DFT results

We ran r²SCAN on the (101) facet of indium(II) oxide [I4/mmm] (outermost layer O, subsurface In) and found that its tensile surface stress averaged over directions is 0.8 N/m.